Computed values

[r²SCAN] intermetallic CaLa2Ag6 (P6/mmm), (10-10) slab, 14.3 Å thick film: surface energy per unit area = 1.0 J/m²
[HSE] intermetallic Ni3Sn (I4/mmm), (100) slab, 3.8 Å thick film (remark: doubtful: it includes the strain energy of another functional's geometry): surface energy per unit area = 1.9 J/m²